compound	case	theory	remark	result
bare TiN(100)	surface Ti atom (bonded to 5 N, and to F of the adsorbate; 0.2 Å above the adsorbate-free surface's top heavy atom; one of 3 alike) beside reacted ClF3 (split into Cl (on Ti) and 3 × F (on Ti)), coverage 0.86 per nm²	r2SCAN+rVV10	other products may be lower	shortest bond length Ti-N 2.12 Å; longest bond length Ti-N 2.29 Å; bond length Ti-F (to the adsorbate) 1.79 Å
methylated amorphous SiO2 with 2.8 Si-CH3/nm² and 1.4 OH/nm² (model of SiOCH)	reaction O-H* + Ru(dmpd)2 → O-Ru(dmpd)* + Hdmpd (Ru(dmpd)2 = bis(2,4-dimethylpentadienyl)ruthenium) at a full inhibitor layer of (dimethylamino)trimethylsilane (bound by SiMe3(NMe2) + H* → SiC3H9* + C2H7N; 0.7 per nm²), lateral cell area: 1.45 nm²	r2SCAN+rVV10	one patch of a glass that a learned potential made; the slab may have a lower form	reacting H-C distance at the transition state 1.36 Å; reacting Ru-O distance at the transition state 2.40 Å; reacting O-H distance at the transition state 1.25 Å; reacting Ru-C distance at the transition state (shortest of 5) 2.22 Å; reacting Ru-C distance at the transition state (longest of 5) 3.44 Å